Computed values

Q: What does HISS give for a (001)-oriented surface of CoRu5Sc6 in Immm, #71 (d_slab = 13.4 Å)?
A: The computed band gap Eg is 0.0 eV.

Q: What does DFT-PBEsol give for a (100) film of Ta4Ga2C (about 7 Å thick (on the ordered crystal's own axes))?
A: The computed band gap Eg is 0.0 eV.

Q: What does r²SCAN+SOC give for the (110) surface of NbPt2 in Immm (11.4 Å film)?
A: The computed band gap Eg is 0.0 eV.

Q: What does DFT-HSE06 give for a (100)-oriented surface of ordered LaP0.2As0.8 in Immm, #71 (d_slab = 6.5 Å)?
A: The computed band gap Eg is 0.0 eV.

Q: What does DFT-HSE06 give for the (110) surface of WO2 in Fm-3m (13.8 Å film)?
A: The computed band gap Eg is 0.0 eV.

Task: estimate the HISS+SOC result for CaLi4Sb2 in R-3m, #166.
Answer: computed band gap Eg 1.2 eV

Q: What does HISS give for NpNaCO5 in Pmn21, #31?
A: The computed band gap Eg is 5.7 eV.

Task: estimate the DFT (LDA) result for a slab model of the (11-20) surface of ScKSe2 (slab thickness of about 14 Å, indexed in the ordered cell, K atoms nearest the surface replaced with Rb).
Answer: computed band gap Eg 1.3 eV

Q: What does BEEF-vdW give for a (010)-oriented surface of ordered Hg0.4Zn0.6S0.8Se0.2 in Cm, #8 (d_slab = 7.9 Å)?
A: The computed band gap Eg is 1.5 eV.

Q: What does rev-vdW-DF2 give for a 2D form of Sn3Ti2S4Se6 in Cm, #8 (1 ML)?
A: The computed band gap Eg is 0.4 eV.

Q: What does DFT-HSE06 give for InGa4As4Sb in Cm?
A: The computed band gap Eg is 0.7 eV.

Task: estimate the r²SCAN+D4 result for BiSbSe3 in Pmn21.
Answer: computed band gap Eg 1.0 eV

Task: estimate the DFT-HSE06 result for CuNiHfMg in F-43m, #216.
Answer: computed band gap Eg 0.0 eV

Task: estimate the r²SCAN+D3(BJ) result for a (100)-oriented surface of Ga2La5 in C2/c, #15 (d_slab = 8.0 Å).
Answer: computed band gap Eg 0.0 eV

Q: What does BEEF-vdW give for Rh4LaGe2 in P42/mnm, #136?
A: The computed band gap Eg is 0.0 eV.

Task: estimate the DFT-r2SCAN result for a (010)-oriented surface of GaCaLiN2 in P21/c, #14 (d_slab = 6.9 Å).
Answer: computed band gap Eg 2.0 eV

Q: What does DFT-HSE06 give for the (010) surface of Pd5Al6 in C2/m (12.6 Å film)?
A: The computed band gap Eg is 0.0 eV.

Task: estimate the DFT-PBEsol result for a (10-10)-oriented surface of AlCu2Ca in R-3m, #166 (d_slab = 12.1 Å).
Answer: computed band gap Eg 0.0 eV

Q: What does DFT-HSE06 give for a (100)-oriented surface of ScSeS in P21, #4 (d_slab = 14.7 Å) (remark: doubtful: the cells may differ in a second way, such as a distortion that only some of them made, so their differences needn't come from the stated change)?
A: The computed band gap Eg is 1.4 eV.

Task: estimate the DFT (LDA) result for a (110)-oriented surface of CuNiV2 in P4/mmm, #123 (d_slab = 7.0 Å).
Answer: computed band gap Eg 0.0 eV

Q: What does DFT-r2SCAN give for PdBaSi3 in I4mm, #107?
A: The computed band gap Eg is 0.0 eV.

Task: estimate the HISS result for a slab model of the (11-20) surface of ordered Mg0.5Hg0.5I (slab thickness of about 8 Å, indexed in the ordered cell, I atoms nearest the surface replaced with Br).
Answer: computed band gap Eg 2.5 eV

Task: estimate the DFT-HSE06 result for the (100) surface of AlB2PAs2 in Imm2 (7.0 Å film).
Answer: computed band gap Eg 1.3 eV

Q: What does DFT-HSE06 give for a (100)-oriented surface of Al2Ru3B2 in Cmmm, #65 (d_slab = 7.6 Å)?
A: The computed band gap Eg is 0.0 eV.